orthorhombic AlGa2Sb3 [Imm2, orthorhombic], -3% uniaxial deformation along [100], cell otherwise fixed
functional: PET-OMat-S (machine-learned potential)
strain energy: 8.247 meV/atom
applied uniaxial stress (σ > 0 for tension): -2.958 GPa